Ag3Te2 (P-421m); r²SCAN; ΔEf: -0.07 eV per atom
PdWP2 (P6_3/mmc, no. 194), Se substitutional on P (Se_{P}), substituted fraction x = 1/16; r²SCAN; a: 3.414 Å; c-axis length: 12.11 Å; average distance from the impurity site to the 6 nearest atoms: 2.659 Å; ΔV/V (per-atom volumes): 1.100 %
VRh5 (Cmmm, no. 65); SevenNet-l3i5 (machine-learned potential); K0: 255 GPa
CmPd3, thin (111)-oriented layer, roughly 7 Å in thickness, lead in place of the outermost curium; HISS; magnetic moment: 0.60 μ_B/atom